α-quartz SiO2(10-10) with 7.6 vicinal silanols per nm², after replacing 2.3 OH per nm² by F, reaction OH(surface) + HF(g) → F(surface) + H2O(g), 1.31 nm² cell by r²SCAN+rVV10 (remark: not checked against measurements) → coverage-averaged reaction energy, 0 → this coverage -0.21 eV, coverage-averaged reaction energy, 0.8 nm⁻² → this coverage -0.23 eV
OH-terminated monoclinic ZrO2(-111) (4.5 bridging OH nm⁻²), band of the bend of OH bonded to Hf and two Zr (the lower in wavenumber of 2 such; one mode per cell) at the reacting site before the step O-HfCl3* + H2O → O-HfCl2(OH)* + HCl (earlier: HfCl4 binds at O-H and loses Cl as HCl), 1.3 nm² cell by r²SCAN+rVV10 (remark: not checked against measurements) → IR intensity per cell from the dynamic dipole normal to the surface 9.1 km/mol
(010)-oriented β-Ga2O3 with a hydroxylated surface, 5.8 terminal and 5.8 bridge-bonded OH per nm², reaction OH* + HCOOH → O2CH* + H2O (surface group's replacement), 1.37 nm² cell by RPBE//r²SCAN+rVV10 (remark: not checked against measurements; no saddle was found; the barrier from the intact adsorbed state is unknown) → effective energy barrier including the desorption step (largest climb from any state to any later state) 0.15 eV
amorphous gallium-zinc oxide (2:1 Ga:Zn), O atom (bonded to 2 Ga and 1 Zn at 1.83 to 1.97 Å), defect-free, quenched sample 7 by LAK on r²SCAN geometries (remark: such values missed their lab check; a learned potential made the glass) → ¹⁷O C_Q 5.13 MHz
gas-phase reaction HfCp2Cl2 + cyclo[CH2SiH2CH2SiH2] → Hf(CH2SiH2CH2SiH2(cyclo[CHCHCHCHCH]))CpCl2, second reactant: a molecular model of a carbosilane ring of two Si; surface modeled: a low-k organosilicate by transition-state theory with Eckart tunneling on PW6B95-D3(BJ)//ωB97X-D3(BJ) (remark: not checked against measurements; another of the model's groups binds in the highest saddle, which may lie too low) → log10(k_∞/cm³ molecule⁻¹ s⁻¹) at 100 °C -43.1, log10(k_∞/cm³ molecule⁻¹ s⁻¹) at 200 °C -37.4, log10(k_∞/cm³ molecule⁻¹ s⁻¹) at 300 °C -33.6, log10(k_∞/cm³ molecule⁻¹ s⁻¹) at 400 °C -30.9
amorphous In-Ga-Zn-O (In:Ga:Zn = 3:1:1), In atom (neighbours O at 2.06, 2.07, 2.12, 2.12 and 2.40 Å; nearest metal Ga at 3.17 Å; 3.98 Å from the defect) at an O vacancy with one H 2.4 Å away (charge 0; as H on metal; the missing O was bonded to 3 In and 1 Ga; the metals nearest to the vacant site are Ga at 1.6 Å, In at 2.3 Å, In at 2.5 Å, In at 3.6 Å and Ga at 3.8 Å) by r²SCAN (remark: a learned potential made the glass; it may ionize in a larger cell; this form is never the stable one in HSE06) → atomic s spin population ρ_s in the PAW sphere 0.005 electrons, spin-up minus spin-down p occupancy of the atom's PAW sphere 0.003 electrons, local d spin magnetization in the PAW sphere 0.000 electrons
amorphous indium-gallium oxide (2:1 In:Ga), O atom (bonded to 4 In; 2.41 Å from the defect) at interstitial H (charge +1; as a hydroxyl; nearest metals Ga at 2.2 Å, Ga at 2.5 Å, In at 2.7 Å, In at 2.8 Å and Ga at 2.8 Å) by r²SCAN (remark: not checked against measurements; a learned potential made the glass; without the cell's charged background, about 0.2 eV higher per unit of positive charge; with the core hole its sign may differ) → O 1s binding energy shift in the initial-state approximation, relative to the O mean in the pristine film 0.21 eV, O 1s BE shift (initial state only, same atom, defective minus pristine) 0.04 eV
an O vacancy near the interface of amorphous Al2O3 on ZnO(11-20), 5.6 Å into the ZnO from interface 2, at a site bonded to 4 Zn, Fermi level at the VBM of ZnO, against O2 molecules by r²SCAN (remark: one site in one model; not checked against measurements) → defect formation energy E_f for q = +2 2.73 eV, defect formation energy E_f for q = +1 3.69 eV, defect formation energy E_f for q = 0 4.08 eV
amorphous In-Ga-Zn-O (In:Ga:Zn = 10:1:1), O atom (bonded to 4 In; 3.41 Å from the defect) at an O vacancy (charge +2; the missing O was bonded to 4 In; nearest metals In at 2.1 Å, In at 2.2 Å, In at 2.5 Å, In at 2.7 Å and In at 3.0 Å) by LAK on r²SCAN geometries (remark: such values missed their lab check; a learned potential made the glass; includes a lasting rearrangement of the glass) → ¹⁷O C_Q 2.47 MHz
amorphous indium-gallium oxide (3:1 In:Ga), In atom (bonded to 4 O; 3.06 Å from the defect) at an O vacancy (charge +2; the missing O was bonded to 2 In and 1 Ga; nearest metals Ga at 2.1 Å, In at 2.5 Å, In at 2.7 Å, In at 3.1 Å and In at 3.2 Å) by LAK on r²SCAN geometries (remark: such values missed their lab check, which had only other elements; a learned potential made the glass) → ¹¹⁵In NQCC (C_Q) -222 MHz
single Rh adatom on monolayer h-BN by transition-state theory on HSE06//r²SCAN+rVV10 with r²SCAN+rVV10's prefactor (remark: the same calculation in r2SCAN+rVV10 missed its lab check on barriers; only a scale, as the barrier is under 3 kT) → jump rate per path along the easiest diffusion direction at 25 °C 2.6e+11 s⁻¹, jump rate per path along the easiest diffusion direction at 100 °C 3.5e+11 s⁻¹, jump rate per path along the easiest diffusion direction at 250 °C 4.9e+11 s⁻¹, jump rate per path along the easiest diffusion direction at 400 °C 6e+11 s⁻¹
conversion of one WF6(g) with 3 CH3CH(CH3)OH(g) to W(s), releasing 3 CH3C(CH3)O(g) and 6 HF(g) by CCSD(T) with measured sublimation enthalpies → ΔH_298K for the reaction 3.61 eV